r²SCAN run on EuGe3Ni [I4mm, No. 107] finished: DOS near EF (about ±0.4 eV) = 0.929 states/eV per atom, spin polarization ratio near the Fermi energy = 67.41 %, maximum atom-resolved spin moment = 6.797 μB
r²SCAN run on Sc5In2GaN8 [Cm], neutral In vacancy (site 2 of 2), 32-atom cell, from the pure elements finished: formation enthalpy = 5.74 eV